Simulation summary

Pt3RhCu2Al6 (space group I4mm), biaxially strained by +2% in the (001) plane by N12 => mean density of states in a window of roughly ±0.4 eV centred on E_F 0.366 states/eV per atom, mean in-plane normal stress in the tension-positive convention 3.585 GPa
Nb2TaTiSi2 (space group Immm) by OFR2 => mean density of states in a window of roughly ±0.4 eV centred on E_F 0.553 states/eV per atom
Fe8Co2InSn (space group I4/mmm) by TM => mean density of states in a window of roughly ±0.4 eV centred on E_F 0.803 states/eV per atom, spin polarization ratio near the Fermi energy -47.31 %, highest spin moment of any atom 2.688 μB
HgBi2 (space group P-3m1) by HSE06 => mean density of states in a window of roughly ±0.4 eV centred on E_F 0.220 states/eV per atom, highest Gamma-point phonon wavenumber of the calculated cell 113.5 cm-1
Au2InBi2Sb (space group P-4m2) by optB88-vdW => mean density of states in a window of roughly ±0.4 eV centred on E_F 0.437 states/eV per atom
La2Y2PSbBi2 (space group P2/m) by WC => mean density of states in a window of roughly ±0.4 eV centred on E_F 0.220 states/eV per atom
Ba2MgCa (space group Imm2) by LDA => mean density of states in a window of roughly ±0.4 eV centred on E_F 1.134 states/eV per atom
ZrTiGe (space group I4/mmm) by HSE06 => mean density of states in a window of roughly ±0.4 eV centred on E_F 0.738 states/eV per atom, highest Gamma-point phonon wavenumber of the calculated cell 330.6 cm-1